Simulation summary

ordered SrMg0.5Zn0.5Pd (#72) was studied in DFT (r2SCAN), where its atomic volume equals 24.5 A^3/atom.